First-principles data

Rb2CrF5 (space group P4/mmm), point defect F(i) (q = 0), 32-atom supercell by DFT-PBEsol (remark: doubtful) -> net spin moment of the cell 0.000 μB, largest spin moment on one atom 2.246 μB
Cd4HgS2Se3 (space group Cm) by DFT-PBEsol (remark: doubtful: the k-mesh, or the interpolation on it, may be too coarse) -> lattice constant a 7.338 Å, lattice constant b 4.246 Å
CdHg2Zn2S5 (space group R3m), (11-20) surface, thickness t = 8.0 Å by HSEsol+SOC -> electron affinity 4.2 eV
Si2Te (space group Cmcm), sheet, 1 layer by DFT (r2SCAN) -> density of states within about 0.2 eV of the Fermi level 0.067 states/eV per atom
Pb3Se4 (space group C2/m) by rVV10 -> density 7.139 g/cm³, mean distance to the nearest neighbour 2.904 Å, mean distance from Pb to its 6 nearest neighbours 3.110 Å
PdNb2S6 (space group C2/m) by DFT (r2SCAN) -> density of states within about 0.4 eV of the Fermi level 0.131 states/eV per atom
ZrTaRu (space group I4mm), (110) surface, 11.3 Å film by OFR2 -> density of states within about 0.2 eV of the Fermi level 0.835 states/eV per atom
CuFe2S3 (space group Pnma), (010) surface, thickness t = 4.8 Å by DFT-PBEsol -> work function 5.1 eV
Ca2LaSe3 (space group P-3m1), P substituting for Se (next to 3 Ca and 3 La), 1 in 12 by DFT-PBEsol -> density of states within about 0.4 eV of the Fermi level 0.256 states/eV per atom
Zr4AuAg (space group P4/mmm), (101) surface, thickness t = 12.5 Å by DFT-PBEsol -> theoretical band gap 0.0 eV
Ir7Rh (space group Fm-3m), point defect Va(Ir) (q = 0) (next to 12 Ir), 32-atom supercell by HSEsol -> density of states within about 0.4 eV of the Fermi level 0.734 states/eV per atom
Ba3Zn4Ge2 (space group C2/m), point defect Va(Ge) (q = 0), 27-atom supercell by DFT (r2SCAN) (remark: doubtful: the average over energy may be far from the value at the Fermi level itself, and can even change the other way) -> density of states within about 0.4 eV of the Fermi level 0.607 states/eV per atom
Sb2SSeTe (space group Cm) by r²SCAN+D4 (remark: doubtful: it includes the strain energy of another functional's geometry) -> formation energy -0.2 eV/atom
Ta2NbSiC4 (space group P3m1) by DFT-PBEsol -> density of states within about 0.4 eV of the Fermi level 0.394 states/eV per atom
ordered Zr0.5Hf0.5Pd (space group Cmmm) by DFT-PBEsol -> elastic Debye temperature 212.9 K
Cd3Tl2Sb3 (space group P-1), Ga substituting for Cd (3-fold site), 1 in 12 by r²SCAN+D4+SOC (remark: doubtful: it includes the strain energy of another functional's geometry) -> substitution energy 0.5 eV
LaAgOSe (space group P4/nmm), (100) surface, thickness t = 8.2 Å by DFT-PBEsol -> ionization energy 3.7 eV
UMn4P2 (space group P42/mnm), (001) surface, 8.9 Å film by hybrid DFT (HSE06) (remark: doubtful) -> theoretical band gap 0.0 eV
Rh3S8 (space group R-3), neutral S vacancy (3-fold site), 33-atom cell, Rh-rich by PET-OMat-S (machine-learned potential) -> formation energy 1.0 eV
Ta4WC5, thin (100)-oriented layer, t_film ≈ 14 Å, surface ∥ parent {211}_cubic by mBEEF -> density of states within about 0.2 eV of the Fermi level 0.418 states/eV per atom
Sc10Sb5As3Se2 (space group Pm) by r²SCAN+SOC (remark: doubtful: it includes the strain energy of another functional's geometry) -> energy of mixing from Sc5Sb4Se and Sc5As4Se in the I4/m structure 24.85 meV/atom
La2AsSe (space group I41/amd), point defect Va(Se) (q = 0), 32-atom host supercell, chemical potentials taken from the elemental phases by DFT (LDA) (remark: doubtful: it includes the strain energy of another functional's geometry) -> formation energy 4.8 eV
Nb5W (space group Cmmm), neutral Nb vacancy (next to 12 Nb and 2 W), 24-atom cell, Nb-rich by r²SCAN+D3(BJ)-ATM -> formation energy 3.6 eV
Na2BeGeCl6 (space group R3) by DFT-PBEsol -> formation energy -1.4 eV/atom